Calculated properties

Crystal, System, Functional, Remark, Result
Ag diffusion along the Σ17 (410)[001] symmetric tilt grain boundary in fcc Cu, -, r2SCAN, this method missed its lab check, Q along [1-40] (formation + migration) 2.11 eV
"SiO2(101) (α-cristobalite, single SiOH: 4.9 nm⁻²)", "O atom (in CHNiO2; bonded to C and Ni; one of 2 alike) of the adsorbed product of the step O-Ni(C5H5)* + HCOOH → O-Ni(O2CH)* + CpH (earlier: NiCp2 binds at O-H and loses Cp as CpH), coverage 0.61 per nm²", r2SCAN on r2SCAN+rVV10 geometries, the product may have lower forms, "Bader atomic charge q(O) in the electronic ground state -1.17 e; Q_Bader of O (final state, incl. core-hole charge) -0.68 e; adsorbate Bader electron gain in the core-hole state (overstates charge transfer) 0.23; highest minus lowest initial-state O 1s core-level shift (CLS) among like atoms 0.12 eV"
"TaN(100) (cubic, clean, distorted)", "surface Ta atom (bonded to 5 N and H, and to C of the adsorbate; 0.6 Å below the adsorbate-free surface's top heavy atom; one of 2 alike) beside intact adsorbed AlEt3, coverage 0.65 per nm²", r2SCAN+rVV10, "the thin slab distorts; the surface is metastable, as it has a lower form", smallest bond length d(Ta–N) 2.21 Å; Ta-N bond length (max) 2.33 Å; bond distance R(Ta–H) 2.23 Å; tantalum–carbon bond distance to the adsorbate 2.66 Å
reaction NH* + O* → OH* + N* on Al/Ru-terminated RuAl(110), -, optB88-vdW//rev-vdW-DF2, not checked against measurements, "energy change of the surface reaction, each species adsorbed on its own 0.51 eV"